DFT results

- CaNdNi2 (P3m1, No. 156): DFT-r2SCAN (remark: 4f levels left out) calculated band gap 0.0 eV